Formula	Symmetry	Method	Result
KFeO2	P41212	r2SCAN+U	calculated bandgap 3.58 eV
Rh₃SmB₂	P6/mmm	DFT (PBE)	bulk modulus B_0 207 GPa
PdK₂ICl₄	P2₁/c	DFT (r2SCAN)	volume 30.1 Å³ per atom
NiAs₂O₆	P3̄1m	hybrid DFT (HSE06)	calculated minimum vertical gap between the valence and conduction bands 4.72 eV
CoKO₂	Ima2	r2SCAN+U	net spin moment 0.00 μ_B/atom
Cu₂La₂O₅	Pbam	DFT (r2SCAN)	calculated bandgap 0.87 eV
CaHgSn	P63mc	DFT (r2SCAN)	mass density 7.56 g cm⁻³; energy relative to competing phases -58 meV per atom; atomization energy per atom 2.54 eV per atom; density of states at the Fermi energy 0.115 per eV per atom
LaYSc2O6	Pmc21	hybrid DFT (HSE06)	calculated minimum vertical gap between the valence and conduction bands 6.05 eV